Simulation summary

compound & system & theory & remark & result \\
\hline
noncrystalline SiO2 with a mixed termination of Me3SiO (2.1 per nm²) and OH (2.1 per nm²) & etch step (*O)3Si(OSi(CH3)3) + H2O(g) → (*O)3Si(OH) + Si(CH3)3(OH)(g) (H2O replacing OSi(CH3)3), Si center with Si-O distances of 1.59, 1.61, 1.65 and 1.65 Å before reaction, 1.59 Å bond cleaved, 1.45 nm² simulation cell & r2SCAN+rVV10 & one patch of a glass that a learned potential made; one site of one small amorphous model; charges from the smooth valence density & QTAIM charge of the reacting Si atom in the transition state 3.24 e; QTAIM charge of the reacting H atom in the transition state 0.66 e \\
4H-polytype SiC(000-1) with one F atom bonded to each outermost C & etch step F(g) → F (on its neighbour Si), with the surface's C-Si parted (the first reaction of F• near the C-Si back bond of (*Si)3CF), 0.98 nm² supercell & r2SCAN+rVV10 & on the hexagonally stacked one of this polytype's two terraces & q_Bader(Si, reacting atom) at the TS 2.85 e; q_Bader(F, reacting atom) at the TS -0.14 e \\